Simulation summary

At the DFT-r2SCAN level, H-doped In2O3 (Ia-3, 4.17% of O sites substituted, 1.9×10²¹ cm⁻³) (neutral dopants in a periodic supercell, undoped r2SCAN lattice parameters) (remark: the same calculation in HSE06 missed its lab check) shows a spin-orbit-induced relative change in m*_opt of the undoped host at equivalent rigid-band electron doping of 0.0 %.
According to DFT-r2SCAN, hexagonal ZnO (P63mc) with B substituting for 2.78% of the Zn atoms (1.2×10²¹ cm⁻³) (neutral dopants in a periodic supercell, undoped r2SCAN lattice parameters) (remark: the same calculation in HSE06 missed its lab check) has a spin-orbit-induced relative change in m*_opt of the undoped host at equivalent rigid-band electron doping of 0.0 %.
According to DFT-r2SCAN, SiGe (F-43m) with B on 3.7% of the Si sites (8.7×10²⁰ cm⁻³) (ordered alloy, periodic array of neutral dopants, at the undoped r2SCAN lattice) (remark: the same calculation in HSE06 missed its lab check) has a relative spin-orbit correction to the hole conductivity mass (host bands held rigid, equal hole density) of 8 %.
At the r2SCAN on r2SCAN+rVV10 geometries level, 2H-MoSe2 (P63/mmc) substitutionally doped with chlorine to 6.7×10²⁰ cm⁻³ (2.08% of the selenium sites) (layered bulk, ordered array of neutral dopants, undoped r2SCAN+rVV10 cell) (remark: the same calculation in HSE06 missed its lab check) shows a spin-orbit-induced relative change in m*_opt of the undoped host at equivalent rigid-band electron doping of 0.0 %.
According to DFT-r2SCAN, Si3Ge (P-4m2) with Al on 3.12% of the Ge sites (3.8×10²⁰ cm⁻³) (ordered alloy, periodic array of neutral dopants, at the undoped r2SCAN lattice) (remark: the same calculation in HSE06 missed its lab check) has a relative spin-orbit correction to the hole conductivity mass (host bands held rigid, equal hole density) of 8 %.
At the r2SCAN on r2SCAN+rVV10 geometries level, 2H-WS2 (P63/mmc) substitutionally doped with niobium to 5.7×10²⁰ cm⁻³ (3.12% of the tungsten sites) (layered bulk, ordered array of neutral dopants, undoped r2SCAN+rVV10 cell) (remark: the same calculation in HSE06 missed its lab check) shows a relative spin-orbit correction to the hole conductivity mass (host bands held rigid, equal hole density) of 1 %.
At the DFT-r2SCAN level, SiC (polytype 3C, space group F-43m, dopant In, Si-site dopant occupancy 6.25%, concentration 3.0×10²¹ cm⁻³) (neutral dopants in a periodic supercell, undoped r2SCAN lattice parameters) (remark: the same calculation in HSE06 missed its lab check) shows a relative spin-orbit correction to the hole conductivity mass (host bands held rigid, equal hole density) of 0.0 %.
At the DFT-r2SCAN level, Si (Fd-3m) with Tl on 3.12% of the Si sites (1.5×10²¹ cm⁻³) (periodic array of neutral dopants, at the undoped r2SCAN lattice) (remark: the same calculation in HSE06 missed its lab check) shows a relative spin-orbit correction to the hole conductivity mass (host bands held rigid, equal hole density) of 1 %.
At the DFT-r2SCAN level, heavily P-doped Si3Ge (P-4m2, doping level 1.5×10²¹ cm⁻³, 12.5% of Ge replaced) (periodically doped ordered alloy, neutral impurities, r2SCAN cell parameters from before doping) (remark: the same calculation in HSE06 missed its lab check) shows a spin-orbit-induced relative change in m*_opt of the undoped host at equivalent rigid-band electron doping of 0.0 %.
According to DFT-r2SCAN, hexagonal ZnO (P63mc) with B substituting for 6.25% of the Zn atoms (2.6×10²¹ cm⁻³) (neutral dopants in a periodic supercell, undoped r2SCAN lattice parameters) (remark: the same calculation in HSE06 missed its lab check) has a spin-orbit-induced relative change in m*_opt of the undoped host at equivalent rigid-band electron doping of 0.0 %.
According to DFT-r2SCAN, 3C-SiC (F-43m) with Ga on 3.12% of the Si sites (1.5×10²¹ cm⁻³) (periodic array of neutral dopants, at the undoped r2SCAN lattice) (remark: the same calculation in HSE06 missed its lab check) has a relative spin-orbit correction to the hole conductivity mass (host bands held rigid, equal hole density) of 0.0 %.
At the DFT-r2SCAN level, InAs (F-43m) with Se on 6.25% of the As sites (1.1×10²¹ cm⁻³) (periodic array of neutral dopants, at the undoped r2SCAN+rVV10 lattice) (remark: the same calculation in HSE06 missed its lab check) shows a spin-orbit-induced relative change in m*_opt of the undoped host at equivalent rigid-band electron doping of 0.0 %.